Simulation summary

Formula & Case & Theory & Remark & ¹¹⁵In isotropic hyperfine constant [MHz] & Axial hyperfine parameter b for indium-115 (with A∥ = a + 2b) [MHz] \\
\hline
bixbyite indium oxide & vanadium on the indium site, charge +1, spin 1/2, on the In site with 6 O at a mean 2.19 Å, about C2 symmetry, nucleus: In with 6 O at 2.15 to 2.35 Å, 3.37 Å from the atom with the most spin, mean of 2 alike & DD-PBE0 on HSE06 geometries & the isotropic part lacks core polarization & 41.0 & 0.81 \\